Task: estimate the r2SCAN+rVV10 result for GaN(0001) with every outermost Ga singly capped (NH$_2$:NH$_3$ = 3:1), following NH$_2$ → Cl ligand exchange at 5.7 nm⁻² (surface unit cell of 1.05 nm²) (remark: from a provisional projection; the polar slab has an unscreened field).
Answer: back-bond strength as mean ICOHP before modification, Ga–N bonds that stay intact at surface Ga bonding to 1 added Cl -5.80 eV and mean ICOHP per intact Ga–N back bond in the modified surface, surface Ga carrying 1 added Cl -5.72 eV